Computed values

Formula; Space group; System; Functional; Result
Ti4O5; I4/m, no. 87; hydrogen at the oxygen position (4-fold site), 1 in 20; r²SCAN; "unit cell dimension a 6.608 Å; lattice parameter c 4.120 Å; average bond length at the dopant site (4 nearest neighbors) 1.975 Å; relative variation of the volume per atom -0.185 %"
La4Pd3Ag; Pmm2, no. 25; -; r²SCAN; "unit cell dimension a 4.005 Å; lattice parameter b 4.767 Å; lattice parameter c 11.07 Å"
Ca3YPd4; P4/mmm; -; GGA-PBEsol; "unit cell dimension a 3.473 Å; lattice parameter c 13.89 Å; density ρ 6.292 g/cm³; mean nearest-neighbour distance 2.973 Å; mean bond length at the Y site for 8-fold coordination 2.931 Å"
2H-ZnSe; -; boron at the zinc position, 1 in 18; r²SCAN; "unit cell dimension a 3.988 Å; lattice parameter c 6.504 Å; average bond length at the dopant site (4 nearest neighbors) 2.162 Å; relative variation of the volume per atom -1.561 %"